{"compound": "Zr4Ni8AlGaSb2", "space_group": "C2/m", "method": "GGA-PBEsol", "atomic volume [Å^3/atom]": 14.9}
{"compound": "Cu1 Na1 S3 Zr1", "space_group": "Cmcm", "system": "substitutional cobalt impurity at the copper site (CoCu), 1 in 6", "method": "PET-OMat-S (machine-learned potential)", "ΔE_sub [eV]": 0.47}
{"compound": "Ag5 Hf1 Mg4 (101) surface", "space_group": "P4/mmm", "system": "6.3 Å film", "method": "r²SCAN", "average nearest-neighbor distance ⟨dNN⟩ [Å]": 2.808, "distance between the top and bottom atomic planes of the slab [Å]": 6.049, "minimum interatomic distance [Å]": 2.772}
{"compound": "Au1 Pd1 Si2 Sr1", "space_group": "I-4m2", "method": "HSE", "remark": "doubtful: it includes the strain energy of another functional's geometry", "heat of formation [eV atom⁻¹]": -0.64}
{"compound": "K1 Li1 S1 (11-20) surface", "space_group": "P63/mmc", "system": "4.2 Å film", "method": "r²SCAN", "electron affinity χ [eV]": 1.17}
{"compound": "BeCd2O3", "space_group": "Cmc21", "system": "(110) surface, 10.0 Å film", "method": "GGA-PBEsol", "calculated smallest direct gap [eV]": 0.497}
{"compound": "Ca2 Cd1 Sb2 (110) surface", "space_group": "Pnma", "system": "7.7 Å film", "method": "r²SCAN", "ionisation energy [eV]": 4.03}
{"compound": "CuPN2", "space_group": "I-42d", "system": "Pt substituting for P, 1 in 8", "method": "LC-ωPBE", "calculated HOMO-LUMO energy gap ΔEHL [eV]": 4.935, "total magnetic moment per cell [Bohr magnetons]": 1, "largest atomic spin magnetic moment [Bohr magnetons]": 0.253}
{"compound": "Fe2 O5 Ti1", "space_group": "C2/c", "method": "GGA-PBEsol", "calculated largest eigenvalue gap in the neighborhood of the Fermi level [eV]": 0.513, "calculated HOMO-LUMO energy gap ΔEHL [eV]": 0.513, "measured": "Fe2 O5 Ti1 (Cmcm): band gap 2.18 eV"}
{"compound": "Ag2 Hg1 S3 Se1 Si1", "space_group": "Cm", "method": "HSE", "calculated smallest direct gap [eV]": 1.567}
{"compound": "Au1 Ca1 La1 Pd1 (110) surface", "space_group": "F-43m", "system": "10.2 Å film", "method": "HSE", "E_vac − EF [eV]": 2.70}
{"compound": "Mo1 Si4 Ti3 (110) surface", "space_group": "Cmc21", "system": "11.7 Å film", "method": "TASK", "electronic density of states near the Fermi level (within about 0.2 eV) [states/eV per atom]": 0.575}
{"compound": "Sb2 Se2 Te1", "space_group": "R-3m", "system": "substitutional magnesium impurity at the antimony site (MgSb), 1 in 14", "method": "HSE06+D3(BJ)", "calculated largest eigenvalue gap in the neighborhood of the Fermi level [eV]": 0.755, "calculated HOMO-LUMO energy gap ΔEHL [eV]": 0.000}
{"compound": "PaCl4", "system": "(001) film, about 8 Å thick", "method": "GGA-PBEsol", "total magnetic moment per atom [Bohr magnetons per atom]": 0.20}
{"compound": "RbK3Na2As2", "space_group": "P3m1", "system": "(11-20) surface, 10.6 Å film", "method": "HLE16", "electron affinity χ [eV]": 2.09}
{"compound": "Ag2 Mo5", "space_group": "I4/mmm", "method": "r²SCAN", "electronic density of states near the Fermi level (within about 0.4 eV) [states/eV per atom]": 0.788}
{"compound": "2H-TaSe2", "space_group": "P63/mmc", "system": "Mg substituting for Ta, 1 in 8", "method": "rVV10", "remark": "doubtful: the cell may not be fully relaxed", "ΔE_sub [eV]": 1.19}
{"compound": "Al1 In1 S2 (100) surface", "space_group": "C2", "system": "10.0 Å film", "method": "HSE", "electron affinity χ [eV]": 3.02}
{"compound": "Mo1 Ni1 Ru1 Si3", "space_group": "R3m", "method": "HSE", "calculated energy gap [eV]": 0.50}
{"compound": "Y2ScN3", "space_group": "Immm", "system": "(010) surface, 4.8 Å film", "method": "HISS", "ionisation energy [eV]": 3.77}
{"compound": "Al2 In1 Ti3 (110) surface", "space_group": "P4/mmm", "system": "4.0 Å film", "method": "r2SCAN+SOC", "surface energy [J/m2]": 1.68}
{"compound": "Mg4GaSn", "system": "(101) film, about 11 Å thick ({111} on the underlying cubic axes), with Al for the outermost Mg", "method": "MS1", "remark": "doubtful", "electronic density of states near the Fermi level (within about 0.2 eV) [states/eV per atom]": 0.351}
{"compound": "In3 La3 Zn8", "space_group": "C2/m", "system": "substitutional gallium impurity at the indium site (GaIn) (8-fold site), 1 in 6", "method": "BEEF-vdW", "remark": "doubtful: it includes the strain energy of another functional's geometry", "ΔE_sub [eV]": -0.14}
{"compound": "KZnP", "system": "(11-20) film, about 10 Å thick (on the ordered crystal's own axes)", "method": "SCAN+rVV10", "calculated smallest direct gap [eV]": 1.373}
{"compound": "C1 O1 Zr4", "space_group": "P2/m", "system": "neutral missing zirconium atom (VZr) (next to 1 C and 2 O), 24-atom cell", "method": "r²SCAN", "average outward breathing displacement of the defect's nearest neighbours [Å]": 0.142, "largest host-atom relaxation distance [Å]": 0.158}
{"compound": "Ga1 In1 Se1 Te1", "space_group": "R3m", "system": "neutral missing gallium atom (VGa) (next to 1 In and 3 Se), 32-atom cell", "method": "rev-vdW-DF2", "remark": "doubtful: the moment doesn't fit the electron count, so bands are partly filled on this k-mesh", "total magnetic moment per cell [Bohr magnetons]": 0.867, "largest atomic spin magnetic moment [Bohr magnetons]": 0.065}
{"compound": "Nb1 Pd12 Sc3", "space_group": "P4/mmm", "system": "neutral palladium antisite on the scandium site (PdSc) (site 1 of 2), 32-atom cell", "method": "GGA-PBEsol", "electronic density of states near the Fermi level (within about 0.4 eV) [states/eV per atom]": 0.557}
{"compound": "Nb2W6Mo3", "space_group": "C2/m", "system": "(110) surface, 4.4 Å film", "method": "r²SCAN", "surface energy [J/m2]": 3.20}
{"compound": "Cs1 Fe1 Mo2 O8", "space_group": "P-3", "method": "optPBE-vdW", "remark": "not the ground state", "largest atomic spin magnetic moment [Bohr magnetons]": 3.988}
{"compound": "FePd2Cu", "space_group": "I4/mmm", "system": "(100) surface, 5.8 Å film", "method": "TASK", "electronic density of states near the Fermi level (within about 0.2 eV) [states/eV per atom]": 0.714, "spin polarisation near the Fermi level [%]": -63.57, "largest atomic spin magnetic moment [Bohr magnetons]": 3.665}
{"compound": "Mo1 N6 W5", "space_group": "P3m1", "system": "substitutional tantalum impurity at the tungsten site (TaW) (site 5 of 5), 1 in 20", "method": "HSE", "ΔE_sub [eV]": -1.36}
{"compound": "Pd5AuIn4", "space_group": "P4/mmm", "system": "neutral Pd vacancy (next to 4 Au, 4 In and 6 Pd), 40-atom cell", "method": "r2SCAN+D3(BJ)+SOC", "electronic density of states near the Fermi level (within about 0.4 eV) [states/eV per atom]": 0.317}